Calculated properties

Compound & System & Functional & Remark & Instantaneous Ek of Cl in the surface-normal direction at 10.3 fs [eV] & Instantaneous Ek of Cl in the surface-normal direction at 20.8 fs [eV] & Instantaneous Ek of Cl in the surface-normal direction at 34.3 fs [eV] & Instantaneous Ek of Cl in the surface-normal direction at 50.8 fs [eV] & Instantaneous Ek of Cl in the surface-normal direction at 68.8 fs [eV] & Instantaneous Ek of Cl in the surface-normal direction at 91.3 fs [eV] \\
\hline
HCl-dosed clean amorphous InGaZnO₄, 1.7 HCl/nm² & recoil ejection of Cl from the surface, 1.16 nm² slab at 0 K, Cl launched at 5.158 eV along the outward normal from 0.61 Å below the top atom, 1 bond to substrate Ga, single run & r²SCAN molecular dynamics & a learned potential made the glass & 4.31 & 3.22 & 2.24 & 1.50 & 1.12 & 0.85 \\